First-principles data

amorphous Al2O3 with 7.2 OH per nm², reaction [C4H9O3P]H* + MoCl5 → [C4H9O3P]MoCl4* + HCl at a full inhibitor layer of butylphosphonic acid (bound by BuPO3H2 + OH* → PC4H10O3* + H2O; 5.4 per nm²), 1.11 nm² cell, gas at 10 Pa by transition-state theory on r2SCAN+rVV10 (remark: not checked against measurements; from a constrained structure, not a true saddle; one patch of a glass that a learned potential made; the reference layer relaxed to a lower form; the slab has a lower form; the true top may be higher; with estimated vibrations) -> Arrhenius activation energy at 400 °C, relative to the adsorbed state 1.59 eV, log₁₀ of the Arrhenius prefactor for the surface reaction starting from the adsorbed state, in s⁻¹, at 400 °C 10.3, log10 of the first-order rate constant for reaction of the adsorbed species, in s⁻¹, at 400 °C -1.6, log10 of the reactive uptake coefficient at 400 °C -15.3
the reaction 1/2 [RhCl(PF3)2]2(g) + 1/3 NH3(g) → Rh(s) + 2 PF3(g) + 1/6 N2(g) + HCl(g) by RPBE//rev-vdW-DF2 (remark: this method missed its lab check, putting depositions too far uphill) -> reaction energy (electronic) 1.18 eV, thermodynamic driving force as ΔG of reaction at 200 °C, each gas at 1 bar -0.79 eV, thermodynamic driving force as ΔG of reaction at 300 °C, each gas at 1 bar -1.14 eV, thermodynamic driving force as ΔG of reaction at 400 °C, each gas at 1 bar -1.49 eV
Ni at the Σ3 (111)[11̄0] STGB in bcc W, segregant areal density 1.44 nm^-2 by RPBE (remark: the same calculation in r2SCAN missed its lab check) -> E_seg at the most stable site (reference: most stable site in bulk W, negative = bound) -1.70 eV
a-InGaZnO₄, O atom (bonded to 2 Ga and 1 Zn; 2.95 Å from the defect) at an O vacancy (charge +2; the missing O was bonded to 2 Ga and 1 Zn; nearest metals Ga at 2.3 Å, Zn at 2.6 Å, Ga at 3.0 Å, Ga at 3.4 Å and Zn at 3.4 Å) by r2SCAN (remark: not checked against measurements; a learned potential made the glass; without the cell's charged background, about 0.2 eV higher per unit of positive charge; with the core hole its sign may differ) -> initial-state ΔBE(O 1s) vs. the O mean in the defect-free film 0.17 eV, O 1s BE shift (initial state only, same atom, defective minus pristine) 0.10 eV
the gas-phase ion-pair formation e⁻ + BCl2(O2CH) → BCl(O2CH)⁺ + Cl⁻ + e⁻ by r2SCAN-D4//ωB97X-D3(BJ) (remark: not checked against measurements) -> thermodynamic threshold energy at 0 K 8.40 eV
silicon in Fd3̄m, periodically ordered alloy containing 1 C_Si per 8 Si lattice sites, charge-neutral Si₇C cell with P4̄3m symmetry, under [111] uniaxial tensile stress, remaining stresses zero by r2SCAN -> separation of the silicon–carbon neighbours most extended by the load at 0% applied tensile strain 2.015 Å, separation of the silicon–carbon neighbours most extended by the load at 1% applied tensile strain 2.031 Å, separation of the silicon–carbon neighbours most extended by the load at 2.5% applied tensile strain 2.056 Å, separation of the silicon–carbon neighbours most extended by the load at 5% applied tensile strain 2.104 Å, separation of the silicon–carbon neighbours most extended by the load at 7.5% applied tensile strain 2.166 Å, separation of the silicon–carbon neighbours most extended by the load at 10% applied tensile strain 2.247 Å
oxygen vacancy near the a-Al₂O₃/a-InGaZnO₄ interface, z = 6.4 Å into a-InGaZnO₄ (z = 0 at interface 1), bonding neighbors: 2 In, 2 Zn by r2SCAN (remark: one site in one model; shallow levels aren't counted; the defect moves or rebonds away from this site; a lower structure may be missing) -> stable charge state across the a-InGaZnO₄ band gap 2 e
HfO₂(1̄11) (monoclinic, hydroxylated, terminal OH 2.3/nm², bridging OH 2.3/nm²), reaction MoO2Cl2 → MoO2Cl* + Cl*, cell footprint 1.31 nm² by rev-vdW-DF2//r2SCAN+rVV10 (remark: not checked against measurements; other bonds change too) -> reaction energy with the products still adsorbed, referenced to the separated reactants -1.84 eV
Pca2₁ HfO₂ with 12.5% Ti on the cation sites, stress-free, single Hf₂₈Ti₄O₆₄ special quasirandom structure, collective polarization reversal through the nonpolar tetragonal intermediate by LDA (remark: not checked against measurements; the tetragonal structure is distorted) -> switching barrier Eb 70.1 meV per formula unit, energy of the switched state referenced to the as-built state, dopants staying on the same sites 1.8 meV per formula unit, ½ΔP on switching, c-axis component 58.6 μC/cm²
zinc selenide, In-for-Zn substitution, each chemical potential set to the energy per atom of the pure element by HSE06 (remark: not checked against measurements) -> ΔHf (EF = E_VBM + Eg/2) 0.57 eV, preferred defect charge q with the electron chemical potential at mid-gap 1 e, formation energy at the VBM for charge state +1 -0.64 eV
COH* on tetragonal MoSi₂(110) (Mo/Si termination) by r2SCAN+rVV10//rev-vdW-DF2 (remark: the same calculation in rev-vdW-DF2 missed its lab check) -> formation energy relative to CH₄(g), H₂O(g) and H₂(g) 1.43 eV
SiO₂ (amorphous), one Xe atom by transition-state theory on PBE0-D3(BJ) on r2SCAN+rVV10 geometries (remark: not checked against measurements; a learned potential made the glass; uncertain by an order of magnitude or more; a real film may be far more permeable) -> lg P at 25 °C (permeability P in mol/(m·s·Pa), dilute permeant, median over 5 cells) -54.4, lg P at 200 °C (permeability P in mol/(m·s·Pa), dilute permeant, median over 5 cells) -39.7, lg P at 400 °C (permeability P in mol/(m·s·Pa), dilute permeant, median over 5 cells) -32.2, lg P at 900 °C (permeability P in mol/(m·s·Pa), dilute permeant, median over 5 cells) -24.6
vacant W site in free-standing monolayer 2H-WSe₂ by r2SCAN+rVV10 with spin–orbit coupling (remark: such values missed their lab check) -> charge-state transition level (-/2-) referenced to the VBM 1.63 eV, charge-state transition level (-/2-) under the CBM -0.21 eV, absolute (-1/-2) transition level (vacuum level = 0) -3.46 eV
amorphous In-Ga-Zn oxide (In:Ga:Zn = 5:1:6), In atom (bonded to 5 O and 1 H; to 6 O without the defect; 2.08 Å from the defect) at an O vacancy holding one H (charge -1; as H on metal; the missing O was bonded to 3 In; nearest metals In at 1.9 Å, In at 2.2 Å, In at 2.4 Å, In at 2.5 Å and Ga at 3.6 Å) by r2SCAN (remark: not checked against measurements; a learned potential made the glass; it may ionize in a larger cell; metals trap two of the electrons, and in HSE06 such forms are almost never as stable as charge +1; includes a lasting rearrangement of the glass; without the cell's charged background, about 0.2 eV higher per unit of positive charge; with the core hole its sign may differ) -> initial-state ΔBE(In 1s) vs. the In mean in the defect-free film 0.07 eV, In 1s BE shift (initial state only, same atom, defective minus pristine) 0.36 eV
amorphous Al₂O₃ film on ZnO(112̄0), O atom (bonded to 4 Al at 1.78 to 2.13 Å; 3.1 Å into the amorphous Al2O3 from the interface) in a stack by r2SCAN ΔSCF on HSE06 geometries (remark: atoms' shifts narrowly missed their lab check; one small model of the interface; includes this model's interface dipole) -> O 1s CLS vs. mean BE inside ZnO 0.01 eV
gas-phase dissociative electron attachment e⁻ + NbO(OMe) → Nb(OMe)⁻ + O by r2SCAN-D4//ωB97X-D3(BJ) (remark: not checked against measurements) -> thermodynamic threshold energy at 0 K 7.06 eV
Zr3Al in Pm-3m, interstitial Zr by r2SCAN (remark: not checked against measurements; its lowest form is Zr on Al's site plus Al interstitial) -> activation volume for migration -3.7 Å^3, Vineyard prefactor 1.3 THz, absolute value of the saddle-point imaginary phonon frequency 1.4 THz
H₂O on clean InAs(110), undissociated, 0.64 molecules/nm² by RPBE-D3//r2SCAN+rVV10 (remark: the same calculation in r2SCAN+rVV10 missed its lab check) -> E_ads (negative for stable adsorption) -0.66 eV
gaseous BiI, name: bismuth monoiodide by PBE0-D3(BJ)//ωB97X-D3(BJ) (remark: not checked against measurements; a ground state's spin is unsure) -> adiabatic electron affinity (EA_a) 1.74 eV
NbP in I41md, free-standing 0.5 nm thick (100) film, 3 atomic layers by r2SCAN (remark: magnetic here, unlike the bulk, perhaps spuriously; functionals differ widely on its moments) -> density of states at the Fermi level 0.678 states/(eV atom)
dissociative ionization of gaseous Mo(CO)₂(NO) to Mo(CO)₂⁺ + NO + 2e⁻ by electron impact by r2SCAN-D4//ωB97X-D3(BJ) (remark: not checked against measurements) -> thermodynamic threshold energy at 0 K 10.50 eV
copper in Fm3̄m, Si solute–vacancy exchange jump into a neighboring Cu site, d = 2.53 Å, Δ(x, y, z) = (0, 0.5, 0.5) in fractional coordinates by RPBE (remark: not checked against measurements) -> forward hop barrier 0.62 eV
the reaction CH3N(CH)CCH2* → CH3N(CH)CCH* + H* on Al/Co-terminated CoAl(110) by harmonic transition-state theory on r2SCAN+rVV10//rev-vdW-DF2 (remark: the same calculation in rev-vdW-DF2 missed its lab check on barriers; the slab's lower magnetic state isn't used) -> log10 kf(200 °C) in s⁻¹ 10.9, log10 kf(300 °C) in s⁻¹ 11.3, log10 kf(400 °C) in s⁻¹ 11.6, common logarithm of the rate constant of the back reaction in s⁻¹ per site, at 300 °C and unit coverages 2.7
gaseous GeCl(OEt), name: chloro(ethoxo)germanium by binary-encounter-Bethe (BEB) theory on Hartree-Fock orbitals with an ωB97M-V threshold (remark: not checked against measurements) -> total ionization cross section at an incident electron energy of 12 eV 0.283 Å², total ionization cross section at an incident electron energy of 15 eV 1.59 Å², total ionization cross section at an incident electron energy of 20 eV 4.45 Å², total ionization cross section at an incident electron energy of 30 eV 8.64 Å², total ionization cross section at an incident electron energy of 50 eV 12.1 Å², total ionization cross section at an incident electron energy of 70 eV 12.9 Å²
the gas-phase addition MoOF4 + HCl → Mo(OH)ClF4 by transition-state theory with Eckart tunneling on r2SCAN-D4//ωB97X-D3(BJ) (remark: not checked against measurements; may be far slower at low pressure) -> log₁₀[k∞(100 °C)/(cm³ molec⁻¹ s⁻¹)] -24.4, log₁₀[k∞(200 °C)/(cm³ molec⁻¹ s⁻¹)] -22.1, log₁₀[k∞(300 °C)/(cm³ molec⁻¹ s⁻¹)] -20.5, log₁₀[k∞(400 °C)/(cm³ molec⁻¹ s⁻¹)] -19.3
CGaV₂ in P6₃/mmc, Fuchs–Sondheimer p = 0, no grain-boundary scattering, averaged over orientations by r2SCAN + a Boltzmann size-effect model (remark: not checked against measurements; its bulk resistivity comes from a calculation that missed its lab check) -> film resistivity ρ at t = 5 nm, T = 295 K 39.1 μΩ·cm, film resistivity ρ at t = 10 nm, T = 295 K 32.3 μΩ·cm, film resistivity ρ at t = 20 nm, T = 295 K 28.8 μΩ·cm, film resistivity ρ at t = 50 nm, T = 295 K 26.9 μΩ·cm
the reaction CHNH2* → CHNH* + H* on Al/Ir-terminated IrAl(110) by rev-vdW-DF2 (remark: this method missed its lab check) -> activation barrier relative to the adsorbed reactant 0.91 eV
amorphous indium gallium zinc oxide with an atomic ratio of In:Ga:Zn = 2:1:2, Ga atom (neighbours O at 1.82, 1.86, 1.94 and 2.20 Å; nearest metal Zn at 2.92 Å; 1.7 Å from the defect) at an O vacancy (charge +1; the missing O was bonded to 1 In and 2 Ga; nearest metals Ga at 1.7 Å, Ga at 1.9 Å, In at 2.6 Å, Ga at 3.1 Å and Zn at 3.4 Å) by r2SCAN (remark: not checked against measurements; a learned potential made the glass; this method's Ga and In couplings were 30 to 70% too small in two measured radicals; the isotropic part lacks core polarization; this form is never the stable one in HSE06) -> isotropic component of the ⁶⁹Ga hyperfine coupling tensor 821 MHz, smallest-magnitude principal value of the ⁶⁹Ga hyperfine tensor 779 MHz, intermediate-magnitude principal value of the ⁶⁹Ga hyperfine tensor 779 MHz, principal ⁶⁹Ga hyperfine coupling constant of largest magnitude 906 MHz
SiClF₃ on a NiSi(010) surface terminated by both Ni and Si atoms (indexed with b < a < c) by optB88-vdW//rev-vdW-DF2 (remark: the same calculation in rev-vdW-DF2 missed its lab check) -> adsorption energy (negative values indicate binding) -0.34 eV, E_form using HF, SiH₄, HCl and H₂ gases as references -5.16 eV
N dangling bond (backed by two Si) near the interface of Si₃N₄ on Si(001), a-Si₃N₄ side of interface 2, d = 0.1 Å by TASK (remark: one site in one model; the same calculation in HSE06 missed its lab check) -> effective correlation energy U (negative for negative-U behavior), charge state 0 1.87 eV
O-O dimer formed by self-trapped holes (peroxide, defect charge +2) in an amorphous oxide with cation ratio In:Ga:Zn = 5:1:3, on atoms within a few Å of an O site at the top of the valence band, originally bonded to Zn at 1.95 Å, Zn at 2.05 Å, In at 2.15 Å, In at 2.19 Å by r2SCAN (remark: a learned potential made the glass; not checked against measurements, and a related check on crystals missed; one site in one model; the holes would rather be in the valence band) -> charge-state transition level (2+/0) under the CBM 1.31 eV, charge-state transition level (2+/0) referenced to the VBM -0.13 eV
a-TiO₂ with a surface OH coverage of 4.1 per nm², reaction MoCl5 → MoCl4* + Cl* at a full inhibitor layer of acetic acid (bound by AcOH + OH* → C2H3O2* + H2O; 4.1 per nm²), in-plane cell area 1.46 nm², pressure of the gas 10 Pa by transition-state theory on rev-vdW-DF2//r2SCAN+rVV10 (remark: not checked against measurements; one patch of a glass that a learned potential made; with estimated vibrations) -> Arrhenius activation energy at 400 °C, relative to the adsorbed state 0.68 eV, log10 of the first-order rate constant for reaction of the adsorbed species, in s⁻¹, at 400 °C 8.1, decadic logarithm of the reverse reaction rate constant, k in s⁻¹, at 400 °C 10.9, log10 of the site-normalised forward rate (s⁻¹) at 400 °C, reverse step neglected 0.2